Computed values

compound & system & theory & remark & segregation energy from the same sort of site in bulk CoSi$_{2}$ (negative if bound) at the most stable site [eV] \\
\hline
Mn on the Co site at the Σ3 (112)[1$\bar{1}$0] symmetric tilt GB in CaF₂-type CoSi$_{2}$ & 0.96 solute atoms per nm² & DFT-PBEsol & not checked against measurements & -0.67 \\